First-principles data

HSE06 run on YbPt2B (P6222), (11-20) surface, 8.9 Å film finished: vacuum work function = 3.92 eV
HSE06 run on cubic Zr2C, (001) face, t_film = 9.3 Å (remark: doubtful: it includes the strain energy of another functional's geometry) finished: surface formation energy = 1.87 J m-2
PBEsol run on monoclinic Ga3Pt2 (C2/m, No. 12) finished: near-Fermi-level density of states (DOS, window half-width ≈ 0.4 eV) = 0.238 states/eV per atom
HISS run on Cd3HgZn3S7 (R3m) finished: calculated maximum gap around the Fermi energy = 2.082 eV, calculated energy gap between occupied and unoccupied states = 2.082 eV
rVV10 run on rhombohedral YBr3 (R-3, No. 148), two-dimensional structure, 3 monolayers finished: valence band maximum below the vacuum level = 7.42 eV
SevenNet-0 (machine-learned potential) run on tetragonal Al2CuSc3 (P4/mmm, No. 123) finished: V/N = 18.7 Å³/atom
r²SCAN+SOC run on monoclinic Cu4Au3Rh (C2/m, No. 12), (100) face, t_film = 6.0 Å finished: vacuum work function = 4.98 eV
r2SCAN run on RuCo4Ni2 (I4mm) (remark: doubtful) finished: V/N = 11.2 Å³/atom
r²SCAN+rVV10 run on rhombohedral GaS (R-3m, No. 166), substitutional Pb on the S site, 1 of 14 replaced finished: calculated energy gap between occupied and unoccupied states = 0.252 eV
EAM (force field) run on monoclinic Ag2Au5Pd2 (C2/m, No. 12), (100) face, t_film = 8.5 Å finished: surface formation energy = 1.42 J m-2
r2SCAN run on monoclinic InClBr2 (C2, No. 5), two-dimensional structure, 3 monolayers finished: valence band maximum below the vacuum level = 7.75 eV
WC run on BaAuBiSe3 (P21/m), (010) surface, 4.2 Å film (remark: doubtful: the cells may differ in a second way, such as a distortion that only some of them made, so their differences needn't come from the stated change) finished: calculated minimum vertical band gap = 1.565 eV